Computed values

Hf$_{3}$TiP$_{4}$ in P3m1, (11-20) surface, 7.2 Å thick by rev-vdW-DF2 -> WF 4.46 eV
Mo$_{3}$Ru$_{5}$ in P-6m2, (11-20) surface, 5.5 Å thick by DFT (r2SCAN) -> WF 4.41 eV
Ti$_{4}$Co$_{5}$Ag in P4/mmm, (110) surface, 4.2 Å thick by hybrid DFT (HSE06) -> WF 4.08 eV
ScPdAuZn in F-43m, (110) surface, 13.5 Å thick by DFT-LDA -> WF 4.37 eV
IrIn$_{2}$ in I4/mcm, (101) surface, 8.5 Å thick by r²SCAN+rVV10 -> WF 4.58 eV
Sn5Se5S in C2/m, (100) surface, 18.3 Å film by DFT (PBEsol) -> WF 4.98 eV
half-Heusler TiNiGe, (110) surface, 5.9 Å thick by hybrid DFT (HSE06) (remark: doubtful) -> WF 4.19 eV
Mg$_{3}$ZnAl$_{3}$ in P6$_{3}$/m, (10-10) surface, 13.7 Å thick by DFT (r2SCAN) -> WF 3.82 eV